r2SCAN on r2SCAN+rVV10 geometries gives a Si atom (in SiH; bonded to H, and to 2 Ru of the surface) of reacted SiH3 (split into SiH (on Ru) and 2 × H (on Ru)) on bare, unpassivated (110) RuAl (surface coverage 1.00 nm⁻²) (remark: other products may be lower) a ground-state Bader charge of Si of 1.13 e, a Q_Bader of Si (final state, incl. core-hole charge) of -0.03 e and an increase in the adsorbate's Bader electron population with the core hole (an overestimate of the charge transfer) of 1.81.
DD-RSH-CAM predicts that substitutional Li on the Si site (Li(Si)) in 3C-SiC (F-43m) has an emission FWHM at 300 K for hole capture in charge state -1 of 0.41 eV.
RPBE//rev-vdW-DF2 predicts that the reaction CH3CH2CH2CH3* → CH3CH2CH2CH2* + H* on Ni/Si-terminated NiSi(010) (axes b < a < c) (remark: not checked against measurements) has a surface reaction energy ΔE, each adsorbate in its own cell of -0.27 eV.
PBEsol on r2SCAN geometries gives substitutional Ta on the Ti site in amorphous Ti42Si8N50 (avg. over sites) (remark: not checked against measurements; a learned potential made the glass; sites were chosen for an easy hop of the host's atom) a binding energy with an adjacent titanium vacancy, positive when binding is favorable of 0.07 eV and a ΔE‡ for the hop into a neighboring Ti vacancy of 1.43 eV.